Calculated properties

When Cu₃NbPo₄ [P4̄3m, No. 215] is calculated with r2SCAN, the total magnetic moment per atom is 0.00 Bohr magnetons per atom.
We ran r2SCAN on the silver gold fluoride Ag₂AuF [R3m, No. 160] (remark: −0.71 eV on another face) and found that its r²SCAN adsorption energy of H₂O is -0.92 eV.
When CsTi6C4O4 [P21/m] is calculated with r2SCAN, the volume is 12.8 Å^3/atom.
When Cu₂KSiS₄ [Pbcm, No. 57] is calculated with r2SCAN, the calculated band gap Eg is 0.16 eV.